Computed values

Q: What does r2SCAN give for Ta substituting for Co at the Σ11 (113)[1-10] symmetric tilt grain boundary in fluorite CoSi2 (substituting on the most compressed Co site, one solute atom per 0.94 nm²) (remark: not checked against measurements; the solute relaxes over 1 Å off that site)?
A: The energy of the segregated solute minus that of the solute on a substitutional site in bulk CoSi2 is -0.23 eV.